First-principles data

- the reaction Rh(hfac)(CO)2* → Rh(hfac)(CO)* + CO* on Rh(111) precovered with 11.4 Al per nm², 1.57 nm² cell, hfac: hexafluoroacetylacetonate: r2SCAN+rVV10//rev-vdW-DF2 (remark: the same calculation in rev-vdW-DF2 missed its lab check on clean surfaces' barriers; the surface itself rearranges; it may split as it lands; the layer has a lower arrangement that the search missed; the search may have missed a lower arrangement of the layer; the slab's lower magnetic state isn't used) activation barrier from the adsorbed reactant 0.45 eV
- non-crystalline Ga-Zn oxide of metal composition Ga:Zn = 5:1, O atom (bonded to 3 Ga; 2.58 Å from the defect) at an O vacancy (charge +2; the missing O was bonded to 3 Ga; nearest metals Ga at 1.9 Å, Ga at 2.2 Å, Ga at 2.3 Å, Ga at 3.0 Å and Ga at 3.5 Å): LAK on r2SCAN geometries (remark: such values missed their lab check; a learned potential made the glass) quadrupole coupling C_Q of ¹⁷O 4.43 MHz
- non-crystalline In-Ga oxide of metal composition In:Ga = 1:5, Ga atom (bonded to 4 O; 3.63 Å from the defect) at an O vacancy holding one H (charge +1; as H on metal; the missing O was bonded to 3 Ga; nearest metals Ga at 1.5 Å, Ga at 1.9 Å, Ga at 3.4 Å, Ga at 3.6 Å and Ga at 3.6 Å): HSE06 on r2SCAN geometries (remark: such values missed their lab check; a learned potential made the glass; includes a lasting rearrangement of the glass) quadrupole coupling C_Q of ⁷¹Ga 31.0 MHz
- amorphous oxide with a metal composition of In:Ga:Zn = 1:1:4, Zn atom (with a share of the trapped electrons; neighbours O at 2.00, 2.07, 2.14 and 2.25 Å; nearest metal In at 2.65 Å; 2.74 Å from the defect) at interstitial H (charge -1; as a hydroxyl; nearest metals Ga at 2.4 Å, Ga at 2.6 Å, Ga at 2.6 Å, Zn at 2.7 Å and Zn at 2.8 Å): HSE06 ΔSCF on r2SCAN geometries (remark: not checked against measurements; a learned potential made the glass; it may ionize in a larger cell; metals trap two of the electrons, and in HSE06 such forms are almost never as stable as charge +1; includes a lasting rearrangement of the glass; without the cell's charged background, about 0.2 eV higher per unit of positive charge) core-level Zn 2p binding-energy shift (relative to its element's mean in the defect-free film) 0.02 eV
- the reaction SiH4* → SiH3* + H* on Si-terminated NbSi2(10-12) precovered with 6.5 Br per nm², 1.53 nm² cell: r2SCAN+rVV10//rev-vdW-DF2 (remark: not checked against measurements; the surface itself rearranges) reaction energy (each species adsorbed separately) -0.28 eV
- transition state of the gas-phase insertion MoCp2Cl2 + SiF2 → Mo(SiClF2)Cp2Cl, reaction path with spin multiplicity 1: ωB97X-D3(BJ) (remark: spin-contaminated) Mo-Cl distance (breaking bond) 2.93 Å, Mo-Cl Mayer bond order (breaking bond) 0.36, Mo-Si distance (forming bond) 3.21 Å, Mo-Si Mayer bond order (forming bond) 0.45, Si-Cl distance (forming bond) 2.19 Å, Si-Cl Mayer bond order (forming bond) 0.85
- single Ni atom inserted into an amorphous SiCN:H network with 21 at.% H, charge state q = -1, electron chemical potential at midgap, average over the cells' most stable sites: DD-PBE0 on r2SCAN geometries (remark: not checked against measurements; the glass is a bond-switching model; the guest binds to a flaw of the glass in some cells; the glass settled further in some cells) solution energy (against a free Ni atom) -2.83 eV
- the reaction Ir(EtCp)(chd)* → Ir(cyclo[C(CHCH3)CHCHCHCH])(chd)* + H* on Ir(211) precovered with 1.6 (EtCp) per nm², 1.82 nm² cell, chd: 1,3-cyclohexadiene: optB88-vdW//rev-vdW-DF2 (remark: the same calculation in rev-vdW-DF2 missed its lab check on clean surfaces' barriers; it binds differently on the clean surface; the clean surface's value is doubtful) energy of the transition state less that on the clean surface, both relative to the gas 2.50 eV